{"formula": "SrPb3S4", "sg": "Cmmm, #65", "case": "substitutional Cl impurity at the S site (next to 5 Pb and 1 Sr), 1 out of 16", "xc": "r2SCAN meta-GGA", "remark": "doubtful", "substitution energy [eV]": 0.0}
{"formula": "InAl3P3Sb", "sg": "R3m, #160", "case": "substitutional Si impurity at the Al site (next to 4 P), 1 out of 12", "xc": "SevenNet-l3i5 (machine-learned potential)", "substitution energy [eV]": 1.2}
{"formula": "scheelite-type LuVO4", "sg": "I41/a", "case": "La substituting for V, 25% La", "xc": "DD-RSH-CAM", "remark": "doubtful", "calculated widest gap near the Fermi level [eV]": 3.928, "experimental value": "undoped LuVO4 (I41/amd): band gap = 3.8 eV (single crystal)"}
{"formula": "Ti2Ni3Si4 (110)", "sg": "Cmce, #64", "case": "d_slab = 9.4 Å", "xc": "r2SCAN+rVV10", "work function [eV]": 4.7}
{"formula": "Hf4GeSi", "sg": "P4/mcc", "case": "(101) surface, 10.2 Å film", "xc": "r2SCAN+rVV10+SOC", "density of states within about 0.2 eV of the Fermi level [states/eV per atom]": 0.556}
{"formula": "Rh3In3Ga", "sg": "R-3m, #166", "xc": "WC", "remark": "doubtful: it includes the strain energy of another functional's geometry", "formation energy [eV per atom]": -0.4}
{"formula": "RhCuAl2", "sg": "Cmme, #67", "xc": "DFT-LDA", "calculated band gap [eV]": 0.0}
{"formula": "TaCoGe", "sg": "F-43m", "xc": "DFT (PBEsol)", "calculated widest gap near the Fermi level [eV]": 1.231, "calculated gap between filled and empty levels [eV]": 1.231}
{"formula": "V3Nb2Cr2", "sg": "C2/m, #12", "xc": "MACE-MPA-0 (machine-learned potential)", "bulk modulus [GPa]": 195}
{"formula": "Bi2InSe4I", "sg": "C2/m, #12", "case": "neutral In-on-Bi antisite defect, 24 atoms per supercell, pure elements as reference", "xc": "DFT-LDA", "remark": "doubtful: it includes the strain energy of another functional's geometry", "formation energy [eV]": 0.4}
{"formula": "EuCd2Sb2 (0001)", "sg": "P-3m1, #164", "case": "d_slab = 7.4 Å", "xc": "HSE06 hybrid DFT", "remark": "doubtful: it includes the strain energy of another functional's geometry", "surface energy [J/m²]": 0.4}
{"formula": "Ru2Ni7PtPd2", "sg": "I4mm, #107", "xc": "PET-OMat-S (machine-learned potential)", "transverse speed of sound in a polycrystal [km/s]": 2.843, "elastic Debye temperature [K]": 407.6}